First-principles data

## Cl6 In1 Li1 Mn1 (space group P4_2nm, #102)
HSE06 hybrid DFT results
computed direct band gap: 4.03 eV

## Mg1 O9 P3 (space group Cc, #9)
HSE06 hybrid DFT results
computed direct band gap: 1.31 eV

## LiSi2BO6 (space group P21)
r2SCAN meta-GGA results
computed direct band gap: 6.40 eV

## Br8 Mn1 Na6 (space group Fm-3m, #225)
HSE06 hybrid DFT results
computed direct band gap: 4.82 eV

## PbTiO3-type Bi2ZnVO6
HSE06 hybrid DFT results
computed direct band gap: 2.62 eV
computed band gap in the presence of spin-orbit coupling: 2.16 eV

## mullite-type PbAlO(BO3)
HSE06 hybrid DFT results
computed direct band gap: 4.15 eV
computed band gap in the presence of spin-orbit coupling: 3.86 eV
computed lowest direct bandgap including spin-orbit interaction: 3.91 eV

## Cl1 Co1 Se1 (space group P3m1, #156)
r²SCAN+rVV10 results
computed direct band gap: 1.44 eV

## Br5 Li1 Mn1 Rb2 (space group Cmc2_1, #36)
HSE06 hybrid DFT results
computed direct band gap: 4.75 eV

## Ga4 Ge1 Sb2 Se1 (space group I-42m, #121)
GW (G0W0 from r²SCAN) results
computed direct band gap: 0.69 eV
Z_VBM: 0.74
Z factor at the conduction band edge: 0.75
computed band gap in the presence of spin-orbit coupling: 0.52 eV
computed lowest direct bandgap including spin-orbit interaction: 0.52 eV

## C4H6F4Li2N2O11S4 (space group P-1, #2)
HSE06 hybrid DFT results
computed direct band gap: 5.30 eV
computed band gap in the presence of spin-orbit coupling: 5.30 eV

## Li2BaHfCl8 (space group C2/m)
r²SCAN+rVV10 results
computed direct band gap: 3.88 eV
computed band gap in the presence of spin-orbit coupling: 3.85 eV

## Ga2 Mn1 S3 Se1 (space group P1, #1)
HSE06 hybrid DFT results
computed direct band gap: 3.25 eV

## Ce1 Ga1 K1 S4 (space group P2_1/m, #11)
HSE06 hybrid DFT results
computed direct band gap: 1.26 eV
computed band gap in the presence of spin-orbit coupling: 1.17 eV

## Cl6 Cr1 Cs2 Sr1 (space group I4/mmm, #139)
HSE06 hybrid DFT results
computed direct band gap: 3.14 eV

## B4 Ba2 Se13 (space group P2_1/c, #14)
HSE06 hybrid DFT results
computed direct band gap: 2.25 eV
computed band gap in the presence of spin-orbit coupling: 2.25 eV

## Bi1 In1 S2 (space group P3m1, #156)
HSE06 hybrid DFT results
computed direct band gap: 1.76 eV
computed band gap in the presence of spin-orbit coupling: 1.05 eV
computed lowest direct bandgap including spin-orbit interaction: 1.05 eV

## K3 Np1 O9 U2 (space group P-3m1, #164)
HSE06 hybrid DFT results
computed direct band gap: 3.10 eV

## Co1 Ga1 La2 O6 (space group R-3, #148)
HSE06 hybrid DFT results
computed direct band gap: 3.68 eV
computed band gap in the presence of spin-orbit coupling: 3.67 eV

## Ag1 Cr3 O8 (space group C2/m, #12)
HSE06 hybrid DFT results
computed direct band gap: 2.39 eV

## B6 Ba2 O13 Zn2 (space group P-1, #2)
HSE06 hybrid DFT results
computed direct band gap: 6.05 eV
computed band gap in the presence of spin-orbit coupling: 5.97 eV

## RbTlIn2Br4 (space group P2/m)
HSE06 hybrid DFT results
computed direct band gap: 2.51 eV
computed band gap in the presence of spin-orbit coupling: 2.32 eV
computed lowest direct bandgap including spin-orbit interaction: 2.34 eV

## Ba2 Cl6 Li1 Na1 (space group P2_1/c, #14)
HSE06 hybrid DFT results
computed direct band gap: 7.06 eV
computed band gap in the presence of spin-orbit coupling: 7.04 eV

## C11H9Br3Cu2N2O2 (space group P-1, #2)
HSE06 hybrid DFT results
computed direct band gap: 2.99 eV

## Li4Re3O8 (space group R-3m)
r2SCAN meta-GGA results
computed direct band gap: 0.93 eV
computed band gap in the presence of spin-orbit coupling: 0.78 eV

## Pb1 Sc2 Se4 (space group Pnma, #62)
HSE06 hybrid DFT results
computed direct band gap: 2.20 eV
computed band gap in the presence of spin-orbit coupling: 1.75 eV
computed lowest direct bandgap including spin-orbit interaction: 2.05 eV

## Y2TiSnO7 (space group Imma)
HSE06 hybrid DFT results
computed direct band gap: 4.83 eV
computed band gap in the presence of spin-orbit coupling: 4.61 eV
computed lowest direct bandgap including spin-orbit interaction: 4.83 eV

## C3H9ClN4O7 (space group P-1, #2)
r²SCAN+rVV10 results
computed direct band gap: 2.76 eV

## O4 Ta1 Tl1 (space group P2/c, #13)
HSE06 hybrid DFT results
computed direct band gap: 3.90 eV
computed band gap in the presence of spin-orbit coupling: 3.66 eV
computed lowest direct bandgap including spin-orbit interaction: 3.90 eV

## O9 Sn2 Sr3 V1 (space group C2/m, #12)
r²SCAN+U results
computed direct band gap: 1.38 eV
computed band gap in the presence of spin-orbit coupling: 1.34 eV

## Br6 Cs2 Ti1 Tl1 (space group P-1, #2)
r²SCAN+U+rVV10 results
computed direct band gap: 1.70 eV
computed band gap in the presence of spin-orbit coupling: 1.60 eV

## CsTl5O8 (space group C2/m)
HSE06 hybrid DFT results
computed direct band gap: 1.31 eV
computed band gap in the presence of spin-orbit coupling: 1.24 eV
computed lowest direct bandgap including spin-orbit interaction: 1.31 eV

## CsAcCdTe3 (space group Cmcm)
r²SCAN+rVV10 results
computed direct band gap: 2.08 eV
computed band gap in the presence of spin-orbit coupling: 1.85 eV